DFT results

Within MS0, NbRhGe [F-43m] (+1.5% uniaxial strain along [110], other dimensions held) is found to have an energy relative to the unstrained structure of 3.620 meV atom⁻¹ and a uniaxial tensile stress (negative in compression) of 4.643 GPa.
Sn$_{2}$PtS$_{3}$Se$_{3}$ [P3m1, #156] (uniaxial strain ∥ [0001]: -2.4%) was studied in rVV10, where its energy relative to the unstrained structure equals 1.080 meV atom⁻¹ and its uniaxial tensile stress (negative in compression) equals -0.647 GPa.
Mg$_{2}$PN$_{3}$ [Cmc2$_{1}$, #36] (-2% biaxial strain parallel to (100)) was studied in TM, where its energy relative to the unstrained structure equals 7.702 meV atom⁻¹ and its mean biaxial stress (tension positive) equals -5.512 GPa.
SnSe$_{2}$O$_{6}$ [P2$_{1}$/c, #14] (-2.4% biaxial strain parallel to (100)) was studied in PBEsol, where its energy relative to the unstrained structure equals 2.649 meV atom⁻¹ and its mean biaxial stress (tension positive) equals -1.154 GPa.